Calculated properties

| Formula | System | Method | Remark | ³¹P Fermi contact hyperfine constant [MHz] | b(³¹P) (A∥ = a + 2b) [MHz] |
|---|---|---|---|---|---|
| GaP | P-site O next to P-site N (OP–NP), charge 0, spin 1/2, about Cs symmetry, nucleus: P with 4 Ga at 2.35 to 2.38 Å, 5.51 Å from the atom with the most spin | r2SCAN on HSE06 geometries | the isotropic part lacks core polarization | 43.9 | 4.33 |